compound, symmetry, method, result
SrPd₄Al₆, P6̄m2, r2SCAN, bulk modulus 115 GPa
SrYAgS₃, C2/m, r2SCAN, elastic constant (C11) 108 GPa; elastic constant (C12) 33.4 GPa; elastic constant (C13) 44.5 GPa; elastic constant (C22) 119 GPa; elastic constant (C23) 42.9 GPa; elastic constant (C33) 104 GPa
AcFePtO₆, P312, r²SCAN+U, electron effective mass 29.00 m_e
TlPuVO₆, C2, r²SCAN+U, formation energy -2.27 eV/atom